Computed values

Formula & Symmetry & Functional & Remark & Result \\
\hline
IrCrTe & Cmcm, #63 & HSE06+D3(BJ) & without LO-TO splitting & highest phonon wavenumber at q = 0 (without LO–TO splitting) 381 cm^-1 \\
SnZn$_3$Te$_4$ & I$\bar{4}$2m, #121 & r2SCAN meta-GGA & - & lowest zone-centre optic mode frequency (negative when imaginary) 28.74 cm^-1 \\
CdSr$_2$B$_2$O$_6$ & C2/m, #12 & r2SCAN meta-GGA & - & volume 12.4 Å³ per atom \\
Ir$_4$ZrMg$_3$ & Im$\bar{3}$m, #229 & HSE06 hybrid DFT & - & theoretical bandgap 0.00 eV \\